{"compound": "Co₂MnSi (110) (Fm3̄m) grown on strontium hafnate (001) (Pnma)", "method": "r²SCAN+rVV10", "remark": "this method failed a lab check: work of separation", "interfacial work of separation [J/m^2]": 1.55}
{"compound": "iridium oxide (110) (P4₂/mnm) grown on magnesium fluoride (110) (P4₂/mnm)", "method": "r²SCAN+rVV10", "remark": "this method failed a lab check: work of separation", "interfacial work of separation [J/m^2]": 2.25}